Simulation summary

With DFT-r2SCAN, we obtain for Y₂Ru₃Ga₄ [Fmmm, #69] an elastic constant (C44) of 47.4 GPa, an elastic constant (C55) of 12.3 GPa and an elastic constant (C66) of 44.1 GPa.
With r2SCAN+rVV10 shifted to the HSE06 gap, we obtain for C₁₁H₁₂N₄O [P-1, #2] a refractive index at 589 nm (at 18° from a) of 1.56, a refractive index at 589 nm (at 39° from c) of 1.88 and a refractive index at 589 nm (at 35° from b) of 2.01.
Calculations on FrMoF4 [P4/mbm] with r2SCAN+U shifted to the HSE06 gap yield a refractive index at 589 nm (across c) of 1.65 and a refractive index at 589 nm (along c) of 1.66.
Calculations on CuFe₂Rh₃S₈ [R3m, #160] with DFT-r2SCAN yield an effective density of valence states at 300 K of 2.5e+20 per cm³, a distance to the next valence band of its spin of 0.00 eV and a distance to the valence top of the other spin of 0.22 eV.
With r2SCAN+rVV10, we obtain for Ba₄AsSe₂I [P2/m, #10] an electron mass (along b) of 0.30 m_e, an electron mass (along [101]) of 0.31 m_e and an electron mass (along [10−1]) of 1.8 m_e.
Calculations on In₂SiSeS₂ [C2/m, #12] with r2SCAN+rVV10 yield a gap slope with pressure of -162 meV/GPa, a computed gap slope with log volume of 3.48 eV, a computed least direct gap slope with log volume of 3.42 eV and a hydrostatic bulk modulus of 21.4 GPa.
With r2SCAN+rVV10, we obtain for CsAg₂IBr₂ [P2₁/m, #11] an electron mass (at 2° from [10−1]) of 0.36 m_e, an electron mass (at 5° from [101]) of 0.43 m_e and an electron mass (along b) of 0.46 m_e.
Calculations on Sc₃PtIn₃Sn₂ [P-62m, #189] with DFT-r2SCAN yield a quadrupole coupling size (In) of 195 MHz, a highest NQR line (In) of 32.4 MHz, a field gradient Vzz (Sn) of -13.1 ×10²¹ V/m² and a field gradient's asymmetry (Sn) of 0.00.